Computed values

We ran r2SCAN+rVV10 on La1 Mo1 O4 in C2/c and found that its density is 6.08 g/cm³, its energy above competing phases is 31 meV/atom and its cohesive energy is 6.53 eV/atom. When CsRuSe2 in C2/c (no spin) is calculated with DFT-r2SCAN, the density is 5.10 g/cm³, the cohesive energy is 3.72 eV/atom and the states at Fermi level is 0.743 per eV per atom. When As2 Bi4 Se3 in P-3m1 is calculated with DFT-r2SCAN, the density is 7.81 g/cm³, the energy above competing phases is 34 meV/atom and the cohesive energy is 2.71 eV/atom. We ran DFT-r2SCAN on Al1 S3 Y1 in Pnma and found that its density is 3.34 g/cm³, its energy above competing phases is 141 meV/atom and its cohesive energy is 5.01 eV/atom. We ran DFT-r2SCAN on Mn2 O6 Ti1 in P-31m and found that its density is 4.96 g/cm³, its energy above competing phases is 30 meV/atom and its cohesive energy is 5.55 eV/atom. When NiAs-type TiS is calculated with DFT (LDA), the density is 4.77 g/cm³, the energy above competing phases is 45 meV/atom and the states at Fermi level is 0.63 per eV per atom. When TiS (P63/mmc) is measured, the density is 4.46 g/cm³ (hexagonal, theoretical density). We ran DFT-r2SCAN on Ge3 Hf5 in I4/mcm and found that its density is 12.23 g/cm³, its energy above competing phases is 61 meV/atom, its cohesive energy is 6.11 eV/atom and its states at Fermi level is 0.48 per eV per atom. We ran r2SCAN+rVV10 on Y2Sn3Sb in I41/amd and found that its density is 6.90 g/cm³, its energy above competing phases is 60 meV/atom, its cohesive energy is 4.41 eV/atom and its states at Fermi level is 0.34 per eV per atom. We ran r2SCAN+rVV10 on Tl8S3Cl2 in C2/m and found that its density is 7.53 g/cm³, its energy above competing phases is 54 meV/atom and its cohesive energy is 2.97 eV/atom. We ran r2SCAN+rVV10 on Mg1 Na2 Te2 in Ibam and found that its density is 3.53 g/cm³, its energy above competing phases is 15 meV/atom and its cohesive energy is 2.89 eV/atom. When MAX-phase V₂GaC is calculated with DFT-r2SCAN, the density is 6.48 g/cm³, the energy above competing phases is -59 meV/atom, the cohesive energy is 5.54 eV/atom and the states at Fermi level is 0.58 per eV per atom. When it is measured, the density is 6.39 g/cm³ (theoretical density from lattice parameters). When C3 Mo2 Zr2 in R-3m is calculated with DFT-r2SCAN, the density is 7.64 g/cm³, the energy above competing phases is 72 meV/atom, the cohesive energy is 7.05 eV/atom and the states at Fermi level is 0.44 per eV per atom. When Cd12 Nd1 in I4/mmm is calculated with DFT-r2SCAN, the density is 8.61 g/cm³, the energy above competing phases is 24 meV/atom and the states at Fermi level is 0.21 per eV per atom. We ran r2SCAN+rVV10 on Bi1 In3 S6 in P2₁/m and found that its density is 5.36 g/cm³, its energy above competing phases is 25 meV/atom and its cohesive energy is 3.55 eV/atom. When Ba2 O6 Te1 Zn1 in Fm-3m is calculated with DFT-r2SCAN, the density is 6.92 g/cm³, the energy above competing phases is -42 meV/atom and the cohesive energy is 4.69 eV/atom. We ran r2SCAN+rVV10 on Ba5 Cd2 O2 Sb4 in C2/m and found that its density is 6.20 g/cm³, its energy above competing phases is -22 meV/atom and its cohesive energy is 3.92 eV/atom. When Ta2VO6 in P42/mnm is calculated with r2SCAN+U, the density is 8.09 g/cm³ and the energy above competing phases is -60 meV/atom. We ran DFT-r2SCAN on As1 Mg2 N3 in Cmc2₁ and found that its density is 3.83 g/cm³, its energy above competing phases is -139 meV/atom and its cohesive energy is 4.10 eV/atom. We ran r2SCAN+rVV10 on lautite (CuAsS) in Pnma and found that its density is 4.96 g/cm³, its energy above competing phases is -10 meV/atom, its cohesive energy is 3.66 eV/atom and its states at Fermi level is 0.02 per eV per atom. When CuAsS (lautite, Pna21) is measured, the density is 4.9 g/cm³ (measured). When Ca4Rh3C5 in C2/m is calculated with DFT-r2SCAN, the density is 4.33 g/cm³, the energy above competing phases is 39 meV/atom, the cohesive energy is 5.51 eV/atom and the states at Fermi level is 0.29 per eV per atom. We ran DFT-r2SCAN on ordered CaZr₀.₅Ti₀.₅GeO₅ in P-1 and found that its density is 4.31 g/cm³, its energy above competing phases is 5 meV/atom and its cohesive energy is 6.09 eV/atom. We ran r2SCAN+rVV10 on In3 Rh4 Sc1 in I4/mmm and found that its density is 10.26 g/cm³, its energy above competing phases is 0 meV/atom, its cohesive energy is 5.17 eV/atom and its states at Fermi level is 0.39 per eV per atom. When Al18 Co5 Ni3 in Cm is calculated with DFT-r2SCAN, the density is 4.50 g/cm³, the energy above competing phases is 7 meV/atom, the cohesive energy is 4.39 eV/atom and the states at Fermi level is 0.19 per eV per atom. We ran r2SCAN+rVV10 on In1 Se3 in P1 and found that its density is 5.05 g/cm³, its energy above competing phases is 63 meV/atom and its cohesive energy is 3.05 eV/atom. When O5 Y2 Zr1 in C2/c is calculated with DFT-r2SCAN, the density is 5.30 g/cm³, the energy above competing phases is 85 meV/atom and the cohesive energy is 7.28 eV/atom. We ran DFT-r2SCAN on Ca5Sn3O in I4/mcm and found that its density is 3.76 g/cm³, its energy above competing phases is 84 meV/atom, its cohesive energy is 3.80 eV/atom and its states at Fermi level is 0.44 per eV per atom. When ordered Hg₀.₈Cd₀.₂Se in I-4m2 is calculated with HSEsol, the density is 7.69 g/cm³ and the energy above competing phases is 2 meV/atom. When Bi1 Br1 Cd1 O2 in I4mm is calculated with r2SCAN+D4, the density is 7.62 g/cm³ and the energy above competing phases is 50 meV/atom. We ran DFT-r2SCAN on kesterite Cu₂ZnGeS₄ in I-4 and found that its density is 4.41 g/cm³, its energy above competing phases is -6 meV/atom and its cohesive energy is 3.69 eV/atom. When Cu2ZnGeS4 (orthorhombic, Pmn21) is measured, the density is 4.34 g/cm³. When Sr2Sc2(B2O5)(BO3)2 in P-1 is calculated with r2SCAN+rVV10, the density is 3.69 g/cm³, the energy above competing phases is 10 meV/atom and the cohesive energy is 6.84 eV/atom. We ran DFT-r2SCAN on ullmannite-type PdSbS in P213 and found that its density is 7.10 g/cm³, its energy above competing phases is -46 meV/atom, its cohesive energy is 3.65 eV/atom and its states at Fermi level is 0.35 per eV per atom. When Mo3 N1 Zn3 in Fd-3m is calculated with DFT-HSE06, the density is 9.32 g/cm³ and the energy above competing phases is 2 meV/atom.